First-principles data

Sr3Pd2As3 [Cmcm], (170) surface
functional: r2SCAN
surface energy: 0.7 J/m²